An In atom (neighbours O at 2.09, 2.15, 2.17 and 2.24 Å; H at 1.90 Å; nearest metal In at 3.21 Å; 1.9 Å from the defect) at an O vacancy holding one H (charge -1; as H on metal; the missing O was bonded to 4 In; nearest metals In at 2.1 Å, In at 2.3 Å, In at 2.3 Å, In at 2.6 Å and Ga at 3.1 Å) in amorphous In-Ga oxide (In:Ga = 1:1) was studied in HSE06 on r²SCAN geometries (remark: such values missed their lab check, which had only other elements; a learned potential made the glass; it may ionize in a larger cell; metals trap two of the electrons, and in HSE06 such forms are almost never as stable as charge +1), where its quadrupole coupling C_Q of ¹¹⁵In equals 353 MHz and its field-gradient asymmetry η equals 0.28. Within LAK on r²SCAN geometries, an In atom (bonded to 6 O and 1 H; to 6 O without the defect; 2.23 Å from the defect) at interstitial H (charge -1; as H on metal; nearest metals Zn at 1.9 Å, In at 2.0 Å, In at 2.2 Å, Zn at 3.2 Å and Ga at 3.3 Å) in amorphous InGaZnO_x (In/Ga/Zn molar ratio 5/1/6) (remark: such values missed their lab check, which had only other elements; a learned potential made the glass; usually not the lowest form at this charge) is found to have a quadrupole coupling C_Q of ¹¹⁵In of -301 MHz. An In atom (bonded to 5 O at 2.04 to 2.16 Å) in amorphous In-Ga oxide (In:Ga = 1:5) (defect-free, quenched sample 2) was studied in r2SCAN (remark: such values missed their lab check, which had only other elements; a learned potential made the glass), where its quadrupole coupling C_Q of ¹¹⁵In equals 286 MHz and its field-gradient asymmetry η equals 0.77. An In atom (bonded to 6 O; 3.99 Å from the defect) at an O vacancy holding one H (charge +1; as H on metal; the missing O was bonded to 1 In, 1 Ga and 2 Zn; nearest metals Zn at 1.6 Å, In at 2.2 Å, Zn at 2.6 Å, Ga at 3.1 Å and In at 3.4 Å) in amorphous InGaZnO4 (cooled at 270 K/ps) was studied in HSE06 on r²SCAN geometries (remark: such values missed their lab check, which had only other elements; a learned potential made the glass; includes a lasting rearrangement of the glass), where its quadrupole coupling C_Q of ¹¹⁵In equals 248 MHz.